Computed values

BaCaPd (space group P21/c, no. 14) was studied in r2SCAN, where its width of the spectral range with hyperbolic behavior equals 0.00 eV, its chroma C* equals 10, its L* value equals 75, its color coordinate a* equals 3, its CIE 1976 colour parameter b* equals 10 and its minimum ħω_p over polarizations equals 1.81 eV.
HoWC2 (space group Pnma) was studied in r2SCAN, where its width of the spectral range with hyperbolic behavior equals 0.00 eV, its chroma C* equals 4, its L* value equals 74.2, its color coordinate a* equals 1, its CIE 1976 colour parameter b* equals 3 and its minimum ħω_p over polarizations equals 2.52 eV.
Within r²SCAN+rVV10, BiIn4Te3 (space group I4/mmm, no. 139) is found to have a width of the spectral range with hyperbolic behavior of 0.00 eV, a chroma C* of 7, a L* value of 78, a color coordinate a* of -1, a CIE 1976 colour parameter b* of -7 and a minimum ħω_p over polarizations of 5.85 eV.
Within r2SCAN, Y3Ni2Cu9 (space group Immm, no. 71) is found to have a width of the spectral range with hyperbolic behavior of 0.00 eV, a chroma C* of 5, a L* value of 81.2, a color coordinate a* of 3, a CIE 1976 colour parameter b* of 4 and a minimum ħω_p over polarizations of 2.97 eV.